DFT results

trigonal Nb-W-Co compound NbWCo4 in P-3m1, neutral tungsten antisite on the niobium site, 36-atom supercell / HSE06 hybrid DFT / density of states within about 0.4 eV of the Fermi level 0.814 states/eV per atom
tetragonal potassium sodium cadmium fluoride K2NaCdF6 in I4/m, aluminum atom occupying a cadmium lattice site, 1-in-4 replacement / HSE12s / density of states within about 0.4 eV of the Fermi level 0.392 states/eV per atom
monoclinic tantalum niobium molybdenum sulfide TaNb2MoS8 in Cm, neutral tantalum antisite on the niobium site (site 1 of 2), 24-atom supercell / r²SCAN+D3(BJ) / mean outward shift of the defect site's first shell of neighbours -0.007 Å / largest shift of a host atom 0.059 Å
monoclinic hafnium titanium aluminum carbide Hf4Ti2Al3C3 in C2/c / AM05 / density of states within about 0.4 eV of the Fermi level 0.381 states/eV per atom
Sc5PdGa4 in P4/mmm / BEEF-vdW / density of states within about 0.2 eV of the Fermi level 0.463 states/eV per atom
rhombohedral bismuth telluride Bi2Te3 in R3m, sheet, 2 ML / r²SCAN+D3(BJ) / ionization potential 5.29 eV [lab value: Bi2Te3 (R-3m): ionisation energy 5.3 eV (photoemission threshold)]
monoclinic ordered MgGeSb0.5AsP0.5 in C2 / mTASK (remark: doubtful) / electron effective mass 0.37 m_e
monoclinic gallium selenide GaSe in C2/m, sheet, 2 ML / HSE06+D3(BJ) / electron affinity 3.40 eV [lab value: GaSe (phase not stated): electron affinity 3.35 eV]
trigonal CsCaSbBr6 in P312, (11-20) surface plane, t_film = 11.0 Å / MACE-MPA-0 (machine-learned potential) / surface energy 0.14 J/m2
tetradymite-type Bi2Te2Se, cadmium atom occupying a bismuth lattice site, 1-in-14 replacement / rVV10 / substitution energy 0.50 eV
cubic potassium sodium chromium hydride K2NaCrH6 in Fm-3m, (1 1 0) surface plane, t_film = 11.4 Å / GAM (remark: doubtful: it includes the strain energy of another functional's geometry) / surface energy 0.44 J/m2
Ag2SiTe3 in Cmc21 / HSE06 hybrid DFT / formation energy -0.17 eV/atom
hexagonal ordered Si0.5Ge0.5 in P-6m2 / HSE06@PBE / calculated smallest direct gap 1.088 eV
V7Si in I4/mmm, (100) surface, 8.4 Å film / MACE-MPA-0 (machine-learned potential) / surface energy 2.36 J/m2
triclinic In5AlN5As in P1, neutral missing indium atom (site 1 of 5), 24-atom supercell / mBEEF (remark: doubtful: a missing or small moment may come from starting with too little spin, or none) / density of states within about 0.4 eV of the Fermi level 0.228 states/eV per atom
trigonal indium cadmium gallium fluoride InCdGaF6 in P312, chlorine atom occupying a fluorine lattice site, 1-in-18 replacement / HSE06 hybrid DFT / calculated widest gap near the Fermi level 3.966 eV / calculated gap between filled and empty levels 3.966 eV
cubic Nb-Ni-Cu-Al compound NbNiCuAl in F-43m, (1 1 0) surface plane, t_film = 4.2 Å / HSE12 / density of states within about 0.2 eV of the Fermi level 0.508 states/eV per atom
monoclinic Sn3AsTe2 in C2/m, (0 0 1) surface plane, t_film = 13.1 Å / r2SCAN meta-GGA / mean distance to the nearest neighbour 2.941 Å / distance between the film's outermost nuclei 11.57 Å / shortest distance between two atoms 2.765 Å
monoclinic ordered Hg0.6Zn0.4Se0.4Te0.6 in Cm, (0 1 0) surface plane, t_film = 4.3 Å / HSEsol / calculated smallest direct gap 2.362 eV
SrSi2-type BaSi2, lanthanum atom occupying a barium lattice site, 1-in-8 replacement / GGA-PBEsol / substitution energy 0.00 eV
hexagonal lanthanum platinum arsenide LaPtAs in P-6m2 / vdW-DF-C09 / density of states within about 0.4 eV of the Fermi level 0.376 states/eV per atom
orthorhombic NaCuCd4In2S8 in Amm2 / GGA-PBEsol / volume 24.1 Å³/atom
BaTaRhO6 in P312, Cl substituting for O, 5.56% Cl / r²SCAN+rVV10 / net spin moment of the cell 5 μB / largest spin moment on one atom 0.966 μB
zirconium rhenium sulfide ZrReS4, neutral missing rhenium atom in a sheet, 36-atom supercell / r²SCAN+SOC / calculated gap between filled and empty levels 0.000 eV